{"formula": "freestanding Hf0.5Zr0.5O2 membrane with (111) faces and 6 cation layers, derived from the polar oIII polymorph (Pca2_1)", "case": "polar axis c, Hf and Zr in alternate planes, with 1 × (OH⁻ added on the positive face and H⁺ added on the negative face), doped with 2 N for O and 1 O vacancy per 45 Å² cell, dopants in the middle layers", "xc": "r²SCAN+rVV10", "remark": "not checked against measurements; sensitive to the arrangement of H; its sign can depend on which middle layer the dopants took", "ΔE_vac(doped) − ΔE_vac(undoped) with ΔE_vac taken as positive minus negative polar face [eV]": 0.10}
{"formula": "initially bare rutile TiO2(110), after replacing 2.6 O per nm² by S", "case": "1.15 nm² cell", "xc": "HSE06//r²SCAN+rVV10", "remark": "sensitive to the slab's thickness", "E_VBM − E_vac for the upper half of the slab [eV]": -7.23, "LUMO energy of the top half of the slab with respect to the vacuum level [eV]": -5.03}
{"formula": "Al3Hf", "sg": "I4/mmm", "case": "D022 structure", "xc": "DFT (r2SCAN)", "Fermi-level density of states D(EF) of the bulk crystal [states/(eV atom)]": 0.289}
{"formula": "NbC", "sg": "Fm-3m", "case": "vacancy-mediated Zr diffusion, on Nb's site, paired with a vacancy of Nb", "xc": "DFT (r2SCAN)", "remark": "not checked against measurements; activation energies built on it missed their lab check", "3D migration barrier [eV]": 4.96, "E_saddle,max (solute hops) − E_min (solute–vacancy pair) [eV]": 4.96}
{"formula": "zircon-type HfSiO4", "case": "Ti atom occupying a Hf lattice site, charge -1, spin 1/2, about D2d symmetry, nucleus: Ti with 8 O at 2.12 to 2.27 Å, part of the defect and with the most spin", "xc": "r²SCAN on HSE06 geometries", "remark": "transition-metal guests' couplings missed their lab check; much of the isotropic part may be the PAW potential's error; the orbital term is left out, and may be large; in a test radical the isotropic part was over 25% off the all-electron value", "isotropic hyperfine parameter a for ⁴⁷Ti [MHz]": 26.0}
{"formula": "amorphous mixed oxide of indium, gallium and zinc in the atomic proportions 1:3:2", "case": "O atom (bonded to 2 Ga and 1 Zn; 2.88 Å from the defect) at interstitial H (charge -1; as H on metal; nearest metals Ga at 1.8 Å, In at 2.1 Å, Ga at 2.5 Å, Zn at 2.6 Å and Ga at 2.6 Å)", "xc": "DFT (r2SCAN)", "remark": "such values missed their lab check; a learned potential made the glass; usually not the lowest form at this charge", "C_Q(¹⁷O) [MHz]": -4.43, "electric-field-gradient (EFG) asymmetry η": 0.72}
{"formula": "tetragonal SrTiO3", "sg": "I4/mcm", "case": "Pd atom occupying a Ti lattice site, charge 0", "xc": "DFT (r2SCAN)", "remark": "such values missed their lab check, which had only other elements", "initial-state Sr 3d core-level binding-energy shift relative to the perfect crystal, averaged over 8 atoms 3.4 Å from the defect center [eV]": 0.04, "defect-induced change in the 2p binding energy of one titanium atom 3.9 Å from the center of the defect (initial-state model, relative to the perfect crystal) [eV]": 0.03}
{"formula": "amorphous In-Zn oxide (In:Zn = 1:2)", "case": "In atom (with a share of the trapped electrons; neighbours O at 2.11, 2.25 and 2.30 Å; nearest metal Zn at 2.88 Å; 2.44 Å from the defect) at interstitial H (charge -1; as a hydroxyl; nearest metals Zn at 2.3 Å, In at 2.4 Å, Zn at 2.5 Å, Zn at 2.6 Å and In at 3.1 Å)", "xc": "DFT (r2SCAN)", "remark": "such values missed their lab check, which had only other elements; a learned potential made the glass; it may ionize in a larger cell; metals trap two of the electrons, and in HSE06 such forms are almost never as stable as charge +1; includes a lasting rearrangement of the glass", "¹¹⁵In quadrupolar coupling constant C_Q [MHz]": -265, "electric-field-gradient (EFG) asymmetry η": 0.58}
{"formula": "amorphous indium-gallium oxide (3:1 In:Ga)", "case": "O atom (bonded to 3 In and 1 Ga; 3.92 Å from the defect) at interstitial H (charge -1; as a hydroxyl; nearest metals Ga at 2.3 Å, Ga at 2.4 Å, In at 2.8 Å, In at 3.0 Å and In at 3.1 Å)", "xc": "LAK on r²SCAN geometries", "remark": "such values missed their lab check; a learned potential made the glass; it may ionize in a larger cell; metals trap two of the electrons, and in HSE06 such forms are almost never as stable as charge +1", "C_Q(¹⁷O) [MHz]": 1.79}
{"formula": "uncovered (110) face of tungsten", "case": "Cl atom (bonded to 3 W of the surface; one of 2 alike) of reacted WCl6 (split into Cl4W (on W) and 2 × Cl (on W)), coverage 0.88 per nm²", "xc": "RPBE ΔSCF on r²SCAN+rVV10 geometries", "remark": "its lab check passed, but had no case like this; other products may be lower", "Cl 2p3/2 BE (vs. EF, one-point calibration to experiment) [eV]": 199.58}
{"formula": "Ge(111) surface with each topmost Ge atom bonded to one H atom", "case": "etch step (*Ge)GeH(OH)2 + HCl(g) → *GeH + GeHCl(OH)2(g) (HCl breaking the last Ge-Ge back bond), 1.25 nm² cell", "xc": "RPBE//r²SCAN+rVV10", "remark": "not checked against measurements", "ΔE_ads prior to reaction (< 0 when bound) [eV]": -0.08, "reaction energy from separated reactants to separated products [eV]": -0.44, "reaction energy ΔEr (free reactants to adsorbed products, desorption excluded) [eV]": -0.29, "desorption energy of the gas-phase product [eV]": -0.15}
{"formula": "a 6-atom Mg cluster on bare tetragonal W2N(001), of the β-Mo2N type", "case": "lowest heaped or upright form", "xc": "DFT (PBEsol)", "remark": "the surface is metastable, as it has a lower form", "shortest Mg-Mg distance in the cluster [angstrom]": 3.04, "shortest distance to a surface N atom [angstrom]": 2.16, "net Bader charge of the cluster [e]": 5.16, "net Hirshfeld spin moment of the cluster [μB]": 0.0, "E_adh, frozen free-cluster reference (positive = bound) [eV]": 10.57}
{"formula": "GaEt3 adsorbed on bare β-Si3N4(0001)", "case": "coverage 0.67 per nm², reacted: split into GaC2H5 (on N) and 2 × C2H5 (on Si), 2 Ga-C bonds opened", "xc": "ωB97M-V//r²SCAN+rVV10", "remark": "not checked against measurements; the surface is metastable, as it has a lower form; other products may be lower", "reactive adsorption energy from the gas (negative if exothermic) [eV]": -5.94}
{"formula": "near-interface interstitial O atom in the Al2SiO5-on-GaN(0001) stack", "case": "0.0 Å into the amorphous Al2SiO5 from interface 2, the N face, (000-1), of GaN against Al2SiO5, bonded to 1 Al + 3 Ga at charge +2, bonded to 1 Ga + 2 Si at charge -2", "xc": "hybrid DFT (HSE06)", "remark": "one site in one model; a metastable level; this method missed its lab check; includes rebonding", "vertical CTL from q = -1 to q = 0 with respect to the GaN VBM [eV]": 0.14, "Franck-Condon shift in the final state of the -1 → 0 charge transition [eV]": 2.81, "ΔQ (0/-1) [amu^½ Å]": 4.2}
{"formula": "pristine hexagonal La2O3(0001)", "case": "C atom (bonded to 3 H and N; one of 4 alike) of intact adsorbed SiMe2(NMe2)2, coverage 0.83 per nm²", "xc": "r²SCAN ΔSCF on r²SCAN+rVV10 geometries", "remark": "not checked against measurements", "C 1s BE shift (initial-state only, vs. C bound to 3 H and N in (Me2N)2SiMe2 gas) [eV]": -0.16}
{"formula": "polar orthorhombic (Pca21) HfO2 with Y on 12.5% of the cation sites and compensating vacancies on 3.12% of the O sites", "case": "(001) film at +2% biaxial strain, one quasi-random Hf28Y4O62 cell", "xc": "HSE06 on r²SCAN+rVV10 geometries", "remark": "not checked against measurements", "computed energy gap (counting any defect levels) [eV]": 5.36}